initially bare α-Al2O3(0001), after adsorbing 0.7 HBr per nm², 1.37 nm² cell by r²SCAN+rVV10 (remark: from a provisional projection) -> mean ICOHP of the intact back bonds to O before the modification (surface Al bonded to 1 Br of the added atoms) -6.94 eV, mean ICOHP of the intact back bonds to O after the modification (surface Al bonded to 1 Br of the added atoms) -5.65 eV
initially clean rutile TiO2(110) with 0.9 O atoms per nm² each replaced by 2 Br atoms, periodic surface cell, 1.15 nm² in area by r²SCAN+rVV10 (remark: a rebuilt layer, which a real surface needn't reach; from a provisional projection; sensitive to the slab's thickness) -> mean ICOHP of the intact back bonds to O before the modification (surface Ti bonded to 1 Br of the added atoms) -3.94 eV, mean ICOHP of the intact back bonds to O after the modification (surface Ti bonded to 1 Br of the added atoms) -4.34 eV
hydroxylated bixbyite In2O3 (111) slab, 3.4 bridging OH per nm², 0.6 OH per nm² replaced by Br, periodic surface cell, 1.78 nm² in area by r²SCAN+rVV10 (remark: from a provisional projection) -> mean ICOHP of the intact back bonds to O before the modification (surface In bonded to 1 Br of the added atoms) -3.42 eV, mean ICOHP of the intact back bonds to O after the modification (surface In bonded to 1 Br of the added atoms) -3.52 eV
OH-bearing a-InGaZnO4 + 5.2 HCl(ads)/nm² in a rearranged geometry, periodic surface cell, 1.16 nm² in area by r²SCAN+rVV10 (remark: a rebuilt layer, which a real surface needn't reach; from a provisional projection; one patch of a glass that a learned potential made) -> mean ICOHP of the intact back bonds to O before the modification (surface In bonded to 1 Cl of the added atoms) -3.54 eV, mean ICOHP of the intact back bonds to O after the modification (surface In bonded to 1 Cl of the added atoms) -3.11 eV
amorphous SiO2 with free OH (rearranged, 2.8 HF adsorbed per nm²), periodic surface cell, 1.45 nm² in area by r²SCAN+rVV10 (remark: a rebuilt layer, which a real surface needn't reach; from a provisional projection; one patch of a glass that a learned potential made) -> mean ICOHP of the intact back bonds to O before the modification (surface Si bonded to 1 F of the added atoms) -8.78 eV, mean ICOHP of the intact back bonds to O after the modification (surface Si bonded to 1 F of the added atoms) -9.13 eV
hydroxylated monoclinic HfO2(001) with 7.6×10¹⁴ bridging OH/cm², after adsorbing 3.8×10¹⁴ HF/cm², periodic surface cell, 1.05 nm² in area by r²SCAN+rVV10 (remark: from a provisional projection) -> mean ICOHP of the intact back bonds to O before the modification (surface Hf bonded to 1 F of the added atoms) -5.05 eV, mean ICOHP of the intact back bonds to O after the modification (surface Hf bonded to 1 F of the added atoms) -4.31 eV